Crystal  Space group  Case  Method  Result  experiment
monoclinic Ba3Ru2S7  C2/m, monoclinic  1 GPa  DFT (PBEsol)  cell length a 6.357 Å; b lattice parameter 6.392 Å; lattice constant c 13.16 Å; theoretical density 5.340 g/cm³; nearest-neighbor distance averaged over all atoms 2.520 Å; avg. 1NN shell distance (Ba site) 3.321 Å  -
IrPtGeSi  Pm  -3% biaxial strain in the (001) plane  DFT (PBE)  cell length a 5.375 Å; b lattice parameter 3.530 Å; lattice constant c 6.411 Å; theoretical density 13.32 g/cm³; nearest-neighbor distance averaged over all atoms 2.426 Å; minimum distance from Si to its nearest neighbors 2.388 Å  -
RuCoNi2Si8  P2/m  +2.4% biaxial strain in the (001) plane  DFT (PBE)  cell length a 6.914 Å; b lattice parameter 3.920 Å; lattice constant c 6.672 Å; theoretical density 4.945 g/cm³; nearest-neighbor distance averaged over all atoms 2.356 Å; minimum distance from Ni to its nearest neighbors 2.363 Å  -
CdZnS2  Cm  -  DFT (PBEsol)  cell length a 13.08 Å; b lattice parameter 3.927 Å; lattice constant c 6.888 Å; theoretical density 4.608 g/cm³; nearest-neighbor distance averaged over all atoms 2.370 Å; interaxial angle β in the conventional cell 99.64 degrees  -
trigonal InScNP  P3m1, trigonal  -  DFT (PBE)  cell length a 3.836 Å; lattice constant c 6.230 Å; theoretical density 4.283 g/cm³; nearest-neighbor distance averaged over all atoms 2.282 Å; minimum distance from N to its nearest neighbors 2.213 Å; longest N bond length in the first coordination shell 2.236 Å  -
InGa2AlSb4  R3m  -  DFT (r2SCAN)  cell length a 4.419 Å; lattice constant c 43.39 Å; theoretical density 5.215 g/cm³; nearest-neighbor distance averaged over all atoms 2.680 Å; minimum distance from Al to its nearest neighbors 2.665 Å; longest Al bond length in the first coordination shell 2.692 Å  -
rhombohedral HfSiC2  R3m, rhombohedral  -  DFT (PBEsol)  cell length a 3.282 Å; lattice constant c 66.60 Å; theoretical density 7.395 g/cm³; nearest-neighbor distance averaged over all atoms 1.972 Å; minimum distance from Hf to its nearest neighbors 2.080 Å; longest Hf bond length in the first coordination shell 2.214 Å  -
MnFePd3Ni3  P-4m2  +0.5% biaxial strain in the (001) plane  DFT (PBEsol)  cell length a 3.697 Å; lattice constant c 7.362 Å; theoretical density 10.00 g/cm³; nearest-neighbor distance averaged over all atoms 2.550 Å; minimum distance from Mn to its nearest neighbors 2.614 Å; longest Mn bond length in the first coordination shell 2.698 Å  -
monoclinic YSc2AlN4  Cm, monoclinic  biaxially strained by +2% in the (001) plane  DFT (PBEsol)  cell length a 10.73 Å; b lattice parameter 3.228 Å; lattice constant c 5.476 Å; theoretical density 4.659 g/cm³; nearest-neighbor distance averaged over all atoms 2.193 Å; minimum distance from Sc to its nearest neighbors 2.155 Å  -
willemite-II silicon nitride  -  -  DFT (PBE)  cell length a 6.489 Å; theoretical density 3.409 g/cm³; nearest-neighbor distance averaged over all atoms 1.756 Å; minimum distance from N to its nearest neighbors 1.756 Å; longest N bond length in the first coordination shell 1.756 Å  Si3N4 (phase not stated): density 3.18 g/cm³ (whiskers)
orthorhombic PtNi3Si4  Pmc2_1, orthorhombic  -  DFT (PBE)  cell length a 3.413 Å; b lattice parameter 11.53 Å; lattice constant c 5.304 Å; theoretical density 7.695 g/cm³; nearest-neighbor distance averaged over all atoms 2.318 Å  -
trigonal TiW2MoS8  P3m1, trigonal  +1.5% uniaxial deformation along [11-20]  PBE+D3(BJ)  cell length a 3.185 Å; lattice constant c 23.94 Å; theoretical density 6.006 g/cm³; nearest-neighbor distance averaged over all atoms 2.403 Å; minimum distance from W to its nearest neighbors 2.407 Å; longest W bond length in the first coordination shell 2.421 Å  -
orthorhombic ordered NiSi0.5Ge0.5  Pmc2_1, orthorhombic  -0.75% uniaxial deformation along [010]  DFT (PBE)  cell length a 3.464 Å; b lattice parameter 5.685 Å; lattice constant c 5.250 Å; theoretical density 7.007 g/cm³; nearest-neighbor distance averaged over all atoms 2.315 Å; minimum distance from Ge to its nearest neighbors 2.342 Å  -
W4MnSi  P4/mcc  -  DFT (PBE)  cell length a 5.995 Å; lattice constant c 4.906 Å  -
hexagonal manganese bismuth (MnBi)  P6_3/mmc, hexagonal  3 GPa  DFT (PBEsol)  cell length a 4.160 Å; lattice constant c 5.542 Å; theoretical density 10.55 g/cm³; nearest-neighbor distance averaged over all atoms 2.772 Å; minimum distance from Bi to its nearest neighbors 2.773 Å; longest Bi bond length in the first coordination shell 2.773 Å  MnBi (NiAs type, P63/mmc) at ambient pressure: a = 4.29, c = 6.126 Å (298 K, neutron diffraction); MnBi (low-temperature phase (LTP), P63/mmc) at ambient pressure: density 9.013 g/cm³ (calculated from unit cell)
orthorhombic Zn3PSb  Pmm2, orthorhombic  biaxially strained by -1.2% in the (001) plane  DFT (PBEsol)  cell length a 3.903 Å; b lattice parameter 4.119 Å; lattice constant c 6.319 Å; theoretical density 5.703 g/cm³; nearest-neighbor distance averaged over all atoms 2.480 Å; minimum distance from Sb to its nearest neighbors 2.645 Å  -
Co3Ge2S2  R-3m  +2.4% uniaxial strain along [0001]  DFT (PBEsol)  cell length a 5.065 Å; lattice constant c 12.59 Å; theoretical density 6.875 g/cm³; nearest-neighbor distance averaged over all atoms 2.248 Å; minimum distance from Co to its nearest neighbors 2.130 Å; longest Co bond length in the first coordination shell 2.130 Å  -
Sr2LaNiO5  Cmc21  -  PBE+U  cell length a 7.762 Å; b lattice parameter 13.26 Å; lattice constant c 5.864 Å  -
rhombohedral Ba3Au2  R-3, rhombohedral  1 GPa  DFT (PBEsol)  cell length a 9.803 Å; lattice constant c 18.66 Å; theoretical density 7.754 g/cm³; nearest-neighbor distance averaged over all atoms 3.271 Å; minimum distance from Ba to its nearest neighbors 3.244 Å; longest Ba bond length in the first coordination shell 3.913 Å  -
B2NP  P-6m2  -  rev-vdW-DF2  cell length a 2.922 Å; lattice constant c 6.682 Å; theoretical density 2.238 g/cm³; nearest-neighbor distance averaged over all atoms 1.687 Å  -
trigonal ordered Ga0.25Al0.75As  P-3m1, trigonal  biaxially strained by -1.2% in the (11-20) plane  DFT (PBEsol)  cell length a 3.725 Å; lattice constant c 11.95 Å; theoretical density 5.145 g/cm³; nearest-neighbor distance averaged over all atoms 2.607 Å; minimum distance from As to its nearest neighbors 2.597 Å; longest As bond length in the first coordination shell 2.679 Å  -
hexagonal AuCuSc2O4  P-6m2, hexagonal  9 GPa  DFT (PBEsol)  cell length a 3.132 Å; lattice constant c 11.65 Å; theoretical density 6.950 g/cm³; nearest-neighbor distance averaged over all atoms 1.943 Å; average distance from the Sc site to its 6 nearest neighbors 2.073 Å  -
Li2Ni2TiO5  C2  -  PBE+U  cell length a 5.159 Å; b lattice parameter 14.54 Å; lattice constant c 5.190 Å; interaxial angle β in the conventional cell 111.5 degrees  -
CoNi3Si4  Pm  at 12 GPa  DFT (PBE)  cell length a 5.212 Å; b lattice parameter 3.079 Å; lattice constant c 5.671 Å; theoretical density 6.338 g/cm³; nearest-neighbor distance averaged over all atoms 2.248 Å; minimum distance from Si to its nearest neighbors 2.237 Å  -
orthorhombic Ag3In4  Amm2, orthorhombic  -  DFT (r2SCAN)  cell length a 3.413 Å; b lattice parameter 4.700 Å; lattice constant c 18.99 Å; theoretical density 8.538 g/cm³; nearest-neighbor distance averaged over all atoms 2.927 Å  -
Mo2Se3Te  P3m1  P3m1 order with 6% unlike pairs  PBE+D3(BJ)  cell length a 3.331 Å; lattice constant c 12.96 Å; theoretical density 7.417 g/cm³; nearest-neighbor distance averaged over all atoms 2.562 Å  -
monoclinic TaVP2  C2, monoclinic  biaxially strained by -1% in the (001) plane  DFT (r2SCAN)  cell length a 4.560 Å; b lattice parameter 10.96 Å; lattice constant c 7.256 Å; theoretical density 8.486 g/cm³; nearest-neighbor distance averaged over all atoms 2.414 Å; minimum distance from Ta to its nearest neighbors 2.441 Å  -
Ge2SiN4  Pm  -  DFT (PBEsol)  cell length a 7.903 Å; b lattice parameter 3.026 Å; lattice constant c 7.913 Å; theoretical density 4.640 g/cm³; nearest-neighbor distance averaged over all atoms 1.785 Å; interaxial angle β in the conventional cell 119.8 degrees  -
HfFe5Sn2Ge2  Cm  +2% biaxial strain in the (100) plane  DFT (PBE)  cell length a 9.036 Å; b lattice parameter 5.485 Å; lattice constant c 7.313 Å; theoretical density 8.348 g/cm³; nearest-neighbor distance averaged over all atoms 2.571 Å; minimum distance from Ge to its nearest neighbors 2.558 Å  -
tetragonal ordered Ge0.5Sn0.5S0.5Te0.5  P4/mmm, tetragonal  -  DFT (r2SCAN)  cell length a 4.248 Å; lattice constant c 5.835 Å; theoretical density 5.535 g/cm³; nearest-neighbor distance averaged over all atoms 2.918 Å; minimum distance from Sn to its nearest neighbors 2.918 Å; longest Sn bond length in the first coordination shell 3.004 Å  -
orthorhombic MnFe2Pd3Ni6  Pmm2, orthorhombic  biaxially strained by +0.8% in the (001) plane  DFT (PBEsol)  cell length a 3.638 Å; b lattice parameter 3.655 Å; lattice constant c 10.81 Å; theoretical density 9.684 g/cm³; nearest-neighbor distance averaged over all atoms 2.545 Å; minimum distance from Mn to its nearest neighbors 2.578 Å  -
HfPdGe2Si2  C2  at 5 GPa  DFT (PBEsol)  cell length a 4.967 Å; b lattice parameter 8.080 Å; lattice constant c 5.230 Å; theoretical density 8.764 g/cm³; nearest-neighbor distance averaged over all atoms 2.660 Å; average distance from the Pd site to its 10 nearest neighbors 2.751 Å  -